Computed values

ordered In0.75Al0.25Bi (P-43m) was studied in hybrid DFT (HSE06), where its atomic volume equals 37 Å3/atom.
Within DFT (r2SCAN), Sc3Rh4Zn (R-3m) is found to have a compression modulus of 157 GPa.
Within r2SCAN with the coupling to phonons, TiAlGe (I4_1/amd) is found to have a r2SCAN Sommerfeld coefficient of 3.32 mJ/(mol K²).
Within r2SCANh, CuFeO3 (R-3) is found to have a net magnetic moment μ of 0.6 μ_B/atom.